1. pristine AlN(101̄0), I atom (bonded to Si, and to Al of the surface) of intact adsorbed SiH2I2, coverage = 1.08/nm2: r2SCAN on r2SCAN+rVV10 geometries (remark: at best metastable, as a reacted form is lower) initial-state Bader charge of I (no core hole) -0.65 e, final-state partial charge on I from Bader analysis, including the charge of the core hole 0.03 e, screening electrons gained by the adsorbate with the core hole (Bader count, which overstates charge transfer) 0.20
2. IrO₂ (iridium oxide) (P4₂/mnm, no. 136), interstitial iodine diffusion, highest saddle point on the [001] migration path, I adjacent to 6 O and 6 Ir: r²SCAN Bader charge on I 1.18 e, V_Bader(I) 15.4 Å^3